DFT results

compound  space group  theory  bulk modulus [GPa]
BaNi2Sb2  P4/nmm  r2SCAN  75